DFT results

## I2NNaSr2 in P-3m1, trigonal
DFT (r2SCAN) results
calculated bandgap: 2.2 eV

## KCaBiI6 in R3
vdW-DF-cx results
calculated bandgap: 3.0 eV

## Al2Mg2N5Sb in P2_1, monoclinic
hybrid DFT (HSE06) results
calculated bandgap: 3.6 eV

## Ge2O6Pb in P-31m, trigonal
hybrid DFT (HSE06) results
calculated bandgap: 1.6 eV